r2SCAN meta-GGA predicts that a two-dimensional structure of AlTaTe4 has a density of states within about 0.4 eV of the Fermi level of 0.292 states/eV per atom.
DFT-LDA gives chlorine replacing sulfur (Cl_{S}) (site 2 of 5) in Ti3S5Se (No. 156) (1-in-20 replacement) a density of states within about 0.4 eV of the Fermi level of 0.301 states/eV per atom.
DFT-LDA gives Pt2Co3Ni3 (C2/m) a density of states within about 0.4 eV of the Fermi level of 1.333 states/eV per atom, a spin polarisation near the Fermi level of -61.40 % and a largest spin moment on one atom of 1.652 μB.
DFT (PBE) gives SnP (P-3m1) a density of states within about 0.4 eV of the Fermi level of 0.217 states/eV per atom.
DFT-LDA gives oxygen replacing hydrogen (O_{H}) in BaGa2H2 (No. 164) (1-in-12 replacement) a density of states within about 0.4 eV of the Fermi level of 0.102 states/eV per atom.
DFT (PBEsol) gives tungsten replacing hafnium (W_{Hf}) (next to 6 Hf, 2 Y and 4 Zr) in YHf2Zr (No. 25) (12.5% W doping) a density of states within about 0.4 eV of the Fermi level of 1.044 states/eV per atom.
r2SCAN meta-GGA predicts that chlorine replacing carbon (Cl_{C}) in rock-salt NbC (No. 225) (25% Cl doping) has a density of states within about 0.4 eV of the Fermi level of 0.333 states/eV per atom.
optB88-vdW predicts that a neutral Ta vacancy in TaMo3 (R-3m) (32-atom cell) has a density of states within about 0.4 eV of the Fermi level of 0.659 states/eV per atom.
DFT (PBE) gives cadmium replacing aluminum (Cd_{Al}) (site 1 of 4) in RhCo3Ni4Al8 (No. 123) (12.5% Cd doping) a density of states within about 0.4 eV of the Fermi level of 0.504 states/eV per atom.
r2SCAN meta-GGA predicts that CsCl-type CuZr has a density of states within about 0.4 eV of the Fermi level of 1.100 states/eV per atom.
DFT (PBEsol) gives indium replacing aluminum (In_{Al}) in cubic Laves phase CaAl2 (1-in-16 replacement) a density of states within about 0.4 eV of the Fermi level of 0.510 states/eV per atom.
DFT-LDA gives Cl substituting for S (4-fold site) in In2V2O3S3 (C2) (11.1% Cl) a density of states within about 0.4 eV of the Fermi level of 0.434 states/eV per atom, a spin polarisation near the Fermi level of 58.93 %, a net spin moment of the cell of 11.35 μB and a largest spin moment on one atom of 1.862 μB.
WC predicts that In substituting for Au in Au (Fm-3m) (12.5% In) (remark: doubtful: the k-mesh, or the interpolation on it, may be too coarse) has a density of states within about 0.4 eV of the Fermi level of 0.279 states/eV per atom.
DFT-LDA predicts that gallium replacing silicon (Ga_{Si}) (next to 2 Co and 2 Ni) in Co3NiSi8 (No. 2) (1-in-24 replacement) has a density of states within about 0.4 eV of the Fermi level of 0.298 states/eV per atom.
rev-vdW-DF2 gives Re2Mo2S3Se2Te3 (No. 8) a density of states within about 0.4 eV of the Fermi level of 0.415 states/eV per atom.
DFT (PBEsol) predicts that a neutral nitrogen interstitial (N_{i}) in Hf2TiC3 (No. 164) (supercell of 24 atoms) has a density of states within about 0.4 eV of the Fermi level of 0.203 states/eV per atom.